Q: What does r2SCAN give for interstitial N at the (101)[010] symmetric tilt grain boundary in θ-CuAl2 (1.08 solute atoms per nm²) (remark: not checked against measurements; a lower structure of the clean boundary exists)?
A: The segregation energy from the same sort of site in bulk CuAl2 (negative if bound) (most stable site) is -0.52 eV.